PET-OMAD-S (machine-learned potential) predicts that AuSiAs (R3m) (remark: without LO-TO splitting) has an ω<sub>max</sub>(Γ) of 476 cm^-1.